DFT results

formula & theory & remark & migration barrier of the pair of substitutional Ni and a vacancy on Cu sites (along [1-10]) [eV] & migration barrier of the pair of substitutional Ni and a vacancy on Cu sites (along [11-4]) [eV] & migration barrier of the Ni interstitial or interstitialcy (along [1-10]) [eV] & migration barrier of the Ni interstitial or interstitialcy (along [11-4]) [eV] \\
\hline
intergranular diffusion of Ni along the Σ9 (221)[1-10] symmetric tilt boundary in fcc Cu & RPBE & the same calculation in r2SCAN missed its lab check & 0.43 & 0.43 & 0.36 & 0.45 \\